* amorphous HfO₂ with 6.7 OH per 100 Å² of surface, HfCl4 adsorbed on a full inhibitor layer of butanoic acid (bound by nPrCOOH + OH* → C4H7O2* + H2O; 5.0 per nm²), 1.19 nm² cell: ωB97M-V//r2SCAN+rVV10 (remark: not checked against measurements; one patch of a glass that a learned potential made) molecular E_ads, negative for exothermic adsorption -0.53 eV
* bare TiN(100), reaction C2H5S* → C2H4 + S* + H* at a full inhibitor layer of diethyl sulfide (bound by Et2S → C2H5S* + C2H5*; 2.2 per nm²), 1.78 nm² cell: optB88-vdW//r2SCAN+rVV10 (remark: r2SCAN+rVV10 missed its lab check on layers' densities and losses) activation barrier 1.89 eV, reaction energy before product desorption 1.44 eV, ΔE_rxn to the separated products 1.88 eV, desorption energy of the gaseous by-product 0.44 eV